Computed values

RPBE//rev-vdW-DF2 gives the elementary step CH2NH* + * → CH2* + NH* on Mo(110) (remark: not checked against measurements) a ΔEr (each adsorbed species calculated separately) of -0.94 eV.
r2SCAN+rVV10//rev-vdW-DF2 predicts that the reaction RuF5* + Si* → RuF4* + SiF* on Ru(0001) (remark: this method puts whole depositions too far uphill) has a ΔEr (each adsorbed species calculated separately) of -1.63 eV.